Calculated properties

r2SCAN gives an O atom (bonded to 2 In and 2 Zn; 3.21 Å from the defect) at an O vacancy (charge 0; the missing O was bonded to 1 In, 1 Ga and 1 Zn; nearest metals Ga at 1.6 Å, In at 1.8 Å, Zn at 1.9 Å, Zn at 3.1 Å and Zn at 3.1 Å) in low-density non-crystalline InGaZnO4 (mass density 5.53 g/cm³) (remark: such values missed their lab check; a learned potential made the glass; includes a lasting rearrangement of the glass; the sign means little, as η is near 1) a C_Q(¹⁷O) of 1.78 MHz and an EFG asymmetry parameter η of 0.90.